{"compound": "a-SiO₂ with 4.1 F/nm²", "system": "ligand transfer F* + NbCl5 → Cl* + NbFCl4, which hands Cl to a top Si atom (originally bonded to 3 O and 1 F), in-plane supercell area: 1.45 nm2", "method": "transition-state theory on rev-vdW-DF2//r2SCAN+rVV10", "remark": "r2SCAN+rVV10 missed its lab check on barriers; one patch of a glass that a learned potential made; the surface is metastable, as it has a lower form", "log10(rate/s⁻¹) per free site, from the gas at 1 Torr and 150 °C": -9.2, "log10(rate/s⁻¹) per free site, from the gas at 1 Torr and 250 °C": -7.5, "log10(rate/s⁻¹) per free site, from the gas at 1 Torr and 350 °C": -6.3, "log10 k_ads→TS (s⁻¹) at 150 °C, adsorbed state as reactant": -2.7, "log10 k_ads→TS (s⁻¹) at 250 °C, adsorbed state as reactant": 0.1, "log10 k_ads→TS (s⁻¹) at 350 °C, adsorbed state as reactant": 2.0}
{"compound": "otherwise H-passivated diamond(001)-2×1", "system": "reaction C2H2(g) → C2H2* (addition to dangling bonds; one C atom bonds to the bare site) at a bare C atom, neighbouring C site occupied by H, cell area 1.01 nm²", "method": "transition-state theory on ωB97M-V//r2SCAN+rVV10 with a CCSD(T) cluster correction", "remark": "r2SCAN+rVV10 missed its lab check on barriers", "log10(rate/s⁻¹) per free site from the gas at 1 Torr, 700 °C": 2.9, "log10(rate/s⁻¹) per free site from the gas at 1 Torr, 900 °C": 3.1, "log10(rate/s⁻¹) per free site from the gas at 1 Torr, 1100 °C": 3.2}
{"compound": "clean InN (10-10)", "system": "reaction C3H8(g) → CH(CH3)2* + H* (dissociative adsorption; CH(CH3)2 goes to the In atom and H to the N atom) at two top atoms that face each other across a trough (bare In and bare N), 1.61 nm² simulation cell", "method": "transition-state theory on RPBE//r2SCAN+rVV10", "remark": "r2SCAN+rVV10 missed its lab check on barriers", "log10(rate/s⁻¹) per free site from the gas at 1 Torr, 400 °C": -7.0, "log10(rate/s⁻¹) per free site from the gas at 1 Torr, 550 °C": -5.4, "log10(rate/s⁻¹) per free site from the gas at 1 Torr, 700 °C": -4.3}
{"compound": "clean germanium (111) surface with a 2×2 array of adatoms", "system": "reaction NH3(g) → NH2* + H* (dissociative adsorption; NH2 goes to the Ge adatom and H to the Ge rest atom) at an adatom and the nearest rest atom (bare Ge and bare Ge), 1.66 nm² simulation cell", "method": "transition-state theory on r2SCAN+rVV10", "remark": "this method missed its lab check on barriers", "log10(rate/s⁻¹) per free site from the gas at 1 Torr, 300 °C": -0.4, "log10(rate/s⁻¹) per free site from the gas at 1 Torr, 400 °C": 0.0, "log10(rate/s⁻¹) per free site from the gas at 1 Torr, 500 °C": 0.3, "log10 k_ads→TS (k in s⁻¹) at 300 °C": 5.9, "log10 k_ads→TS (k in s⁻¹) at 400 °C": 6.8, "log10 k_ads→TS (k in s⁻¹) at 500 °C": 7.4}